compound	symmetry	functional	remark	result
monoclinic Co(CO3)F	P2/c	r2SCAN+U+rVV10	-	largest atomic moment 3.01 μB; magnetisation 0.00 T; lead of parallel spins over the best other order -76 meV per magnetic atom
monoclinic FeV3S4Cl4	Cc	r2SCAN+rVV10	the magnetic order is undecided	largest atomic moment 3.48 μB; magnetisation 0.05 T
Ca3RuO5	P-1	r²SCAN	the magnetic order is undecided	largest atomic moment 1.20 μB; magnetisation 0.20 T; size of the spin polarisation at Fermi level 100 %; lead of parallel spins over the best other order 1 meV per magnetic atom
trigonal Sc2Hf2Mn6NiAl	P-3m1	r²SCAN	-	largest atomic moment 3.23 μB; magnetisation 0.00 T; size of the spin polarisation at Fermi level 0.00 %; lead of parallel spins over the best other order -53 meV per magnetic atom
CoIr2S5	C2/c	r2SCAN+rVV10	-	largest atomic moment 1.19 μB; magnetisation 0.09 T; size of the spin polarisation at Fermi level 100 %; lead of parallel spins over the best other order 8 meV per magnetic atom
cubic WMn3C	Pm-3m	r²SCAN	-	largest atomic moment 1.96 μB; magnetisation 0.00 T; size of the spin polarisation at Fermi level 21 %; lead of parallel spins over the best other order -107 meV per magnetic atom
monoclinic Ba3V4Ag3	C2/m	r²SCAN	-	largest atomic moment 1.57 μB; magnetisation 0.03 T; size of the spin polarisation at Fermi level 4 %
Ba3Cu2Ga	P-3m1	r²SCAN	the magnetic order is undecided	largest atomic moment 0.03 μB; magnetisation 0.02 T; size of the spin polarisation at Fermi level 10 %
monoclinic K3SrNb2Mo2O12	C2/c	r²SCAN	-	largest atomic moment 0.52 μB; magnetisation 0.00 T; size of the spin polarisation at Fermi level 0.00 %; lead of parallel spins over the best other order -22 meV per magnetic atom
monoclinic KV3Si6O17	C2/m	r2SCAN+U+rVV10	-	largest atomic moment 1.55 μB; magnetisation 0.00 T; lead of parallel spins over the best other order -12 meV per magnetic atom
monoclinic RuSiO4	C2	r²SCAN	the magnetic order is undecided	largest atomic moment 0.98 μB; magnetisation 0.03 T; size of the spin polarisation at Fermi level 8 %
trigonal LiBa4MnW2O12	P3m1	r2SCAN+U	the magnetic order is undecided	largest atomic moment 4.19 μB; magnetisation 0.00 T; lead of parallel spins over the best other order -2 meV per magnetic atom
monoclinic Na2AgCoF7	C2/c	r2SCAN+U	-	largest atomic moment 3.09 μB; magnetisation 0.00 T; lead of parallel spins over the best other order -38.6 meV per magnetic atom
CrGe	P213	r²SCAN	-	largest atomic moment 2.66 μB; magnetisation 0.00 T; size of the spin polarisation at Fermi level 0.00 %; lead of parallel spins over the best other order -82 meV per magnetic atom
monoclinic Co2O(PO4)	C2/c	r²SCAN	-	largest atomic moment 2.75 μB; magnetisation 0.00 T
La3Rh2Sb3	R-3m	r²SCAN	the magnetic order is undecided	largest atomic moment 0.09 μB; magnetisation 0.02 T; size of the spin polarisation at Fermi level 28 %; lead of parallel spins over the best other order 1 meV per magnetic atom